With r2SCAN molecular dynamics, we obtain for the recoil ejection of MoH from the surface of initially bare Mo(110), then modified (added H: 1.2 per nm²) (kick along the outward normal to the group MoH as a whole with ligands that it shared with its neighbours, which has 10 Mo-Mo and 2 H-Mo bonds to the surface and whose Mo lies 1.11 Å below the highest atom, 0.84 nm² cell at 0 K, one trajectory after a recoil of 7.852 eV, the departing fragment being the kicked atoms with any ligands that hung on them, less any that have broken away) a Δz of the departing fragment at 143.29 fs of 3.51 Å, a Δz of the departing fragment at 186.95 fs of 4.00 Å and a Δz of the departing fragment at 236.82 fs of 4.51 Å.